Calculated properties

Calculations on Cs3RbCd2F9 (P-3m1) with HSE06 hybrid DFT yield a calculated band gap of 0.00 eV.
With HSE06 hybrid DFT, we obtain for SrBePaN3 (P21/m) a calculated minimum direct band gap of 3.38 eV, a calculated band gap including spin-orbit coupling of 2.97 eV and a calculated min. direct gap (incl. SOC) of 3.37 eV.
Calculations on neptunium-237 Mössbauer spectra of NaPb2NpBr8 (P2/m) with r2SCAN meta-GGA yield a Np Mössbauer isomer shift with respect to NpAl2 of 29 mm/s.
With r2SCAN meta-GGA, we obtain for rubidium indium pyrophosphate (P21/c) an electron effective mass along the b axis of 0.45 m₀, an electron effective mass at 5° from [10−1] of 0.56 m₀ and an electron effective mass at 3° from [101] of 0.57 m₀.
Calculations on Cs2UF6 (P-3m1) with r²SCAN+U shifted to the HSE06 gap yield a photon energy at which the direct absorption coefficient reaches 1 μm⁻¹ of 6.13 eV, a calculated absorption onset relative to the band gap of 2.55 eV, a photon energy at which the direct absorption coefficient reaches 10 μm⁻¹ of 6.52 eV, a direct absorption coefficient at 589 nm of 0.00 per μm and an ideal solar cell efficiency for a 0.5 μm thick absorber with direct absorption only of 0.0 %.
With r2SCAN meta-GGA, we obtain for Nb6PtAg (Pm-3) an optical absorption per unit volume of a small spherical particle in water between 400 and 700 nm of 9.9 μm²/μm³ and an optical absorption per unit volume of a small spherical particle in water between 700 and 1350 nm of 2.9 μm²/μm³.
With r2SCAN meta-GGA, we obtain for YSbO2S (P21/m) an energy above the convex hull of 85 meV per atom, a cohesive energy E_c of 5.29 eV per atom, a calculated density of 5.11 g cm⁻³ and a formation energy with SOC of -2.221 eV per atom.
Calculations on MnPd5Zn4 (P4/mmm) with r2SCAN meta-GGA yield a mean Bader basin volume V_Bader of Mn of 11.5 Å³, a mean Bader basin volume V_Bader of Pd of 16.9 Å³ and a mean Bader basin volume V_Bader of Zn of 11.2 Å³.
Calculations on ScAgAlSn (Pmmm) with r2SCAN meta-GGA yield a shear modulus G of 47.3 GPa, a modulus of elasticity of 120 GPa, a ν of 0.27, a calculated density of 6.39 g cm⁻³, a modulus of hydrostatic compression of 85.9 GPa and a universal anisotropy index A^U of 0.10.
Calculations on Ag3Ni2PtO6 (C2/m) with r²SCAN+U yield an O 2p orbital occupancy per atom of 5.0 and an oxygen 2p band centre (filled states only, Fermi level at zero) of -3.93 eV.
Calculations on SmAm4Se5 (R-3m) with HSE06 hybrid DFT (remark: 4f levels left out) yield a calculated band gap of 0.00 eV.
Calculations on SrNiZn3 (Cmcm) with r2SCAN meta-GGA yield an atomic volume of 18.2 Å^3/atom.
Calculations on MgFeV(P2O7)2 (P1) with r²SCAN+U yield an effective hole mass at 19 degrees from the direction perpendicular to the a–c plane of 32 m₀.
Calculations on La3MgFe8 (R3m) with r2SCAN meta-GGA yield a shortest Fe–Fe distance of 2.56 Å, a distance between the nearest lanthanum and iron atoms of 2.94 Å and a distance between the nearest magnesium and iron atoms of 2.99 Å.
With r2SCAN meta-GGA, we obtain for CrMn (Pm-3m) a net magnetization of 0.36 Bohr magnetons per atom.
Calculations on Pa2Pt4BeSi3 (P-4m2) with r2SCAN meta-GGA yield a real part of the dielectric function at 633 nm of -0.11 and an ε″(633 nm) of 26.
With r²SCAN+U+rVV10, we obtain for K2AgVCl6 (I4/m) a net magnetization of 0.00 Bohr magnetons per atom.
With r2SCAN meta-GGA, we obtain for silver metasilicate (P212121) a m_h* along a of 1.6 m₀, a hole mass parallel to the c-axis of 3.6 m₀ and a hole effective mass along the b axis of 4.1 m₀.
With r2SCAN meta-GGA, we obtain for Co3Ni2Ir2 (C2/m) a Co 3d orbital occupancy per atom of 7.7, a cobalt 3d band centre (filled states only, Fermi level at zero) of -2.90 eV, a Ni 3d orbital occupancy per atom of 8.8, a nickel 3d band centre (filled states only, Fermi level at zero) of -2.33 eV, an Ir 5d orbital occupancy per atom of 8.0 and an iridium 5d band centre (filled states only, Fermi level at zero) of -3.70 eV.
Calculations on Ba3TaP4 (Pnma) with r²SCAN+rVV10 yield a principal EFG component V_zz at the Ta site of 13.2 ×10²¹ V/m², a Ta quadrupolar asymmetry parameter η_Q of 0.61, a magnitude of e²qQ/h at the Ta site of 1008 MHz and a highest ν_NQR(Ta) of 208 MHz.
Calculations on ZrIr2Zn (Fm-3m) with r2SCAN meta-GGA (remark: metallic, and in good metals electrons carry most of the heat) yield a Wiedemann–Franz estimate of the electron thermal conductivity in PBEsol at room temperature of 59 W m-1 K-1, a K/μ of 2.52, a longitudinal sound velocity of 4.85 km s⁻¹, a transverse elastic wave velocity v_t of 2.47 km s⁻¹, a mean acoustic wave velocity of 2.77 km s⁻¹, a characteristic Debye temperature Θ of 329 K and a minimum lattice thermal conductivity of 0.87 W m-1 K-1.
With r²SCAN+rVV10, we obtain for Rb3NaPa3Se8 (R-3m) a calculated minimum direct band gap of 0.68 eV and a calculated band gap including spin-orbit coupling of 0.44 eV.
With r2SCAN meta-GGA, we obtain for Sc7Sn3 (Immm) a N(E_F) of 0.67 per eV per atom.
With r2SCAN meta-GGA, we obtain for Fe2MnGa (I4/mmm) an iron 3d density of states at the Fermi energy per eV per iron atom of 1.21, a manganese 3d density of states at the Fermi energy per eV per manganese atom of 0.76, a gallium 4s density of states at the Fermi energy per eV per gallium atom of 0.052 and a gallium 4p density of states at the Fermi energy per eV per gallium atom of 0.27.